HSE06 run on Ba₂SrIn (P4mm), Cs(Ba) (12-fold site), 1/16 substitution finished: DOS near EF (about ±0.4 eV) = 0.982 states/eV per atom
r2SCAN+rVV10 run on TiCrC2 (P63/mmc), N substituting for C, 1 in 16 finished: DOS near EF (about ±0.4 eV) = 0.234 states/eV per atom